Calculated properties

the reaction CH2CH(CH)O* → CHCH(CH)O* + H* on Rh(100) was studied in optB88-vdW//rev-vdW-DF2 (remark: not checked against measurements), where its energy of reaction with all species adsorbed separately equals 0.18 eV.